Calculated properties

Q: What does r2SCAN give for Ba3SiO5 (I4/mcm)?
A: The electron band mass is 1.80 m_e.

Q: What does r2SCAN+rVV10 give for C10H16Cl5Cu3N4Se2 (C2/c)?
A: The electron band mass is 0.89 m_e.

Q: What does r2SCAN+rVV10 give for monoclinic Mn2NbTe3 (#11)?
A: The electron band mass is 1.40 m_e.

Q: What does r2SCAN+rVV10 give for triclinic C16H22Cl6F2N2Sn (#2)?
A: The electron band mass is 3.70 m_e.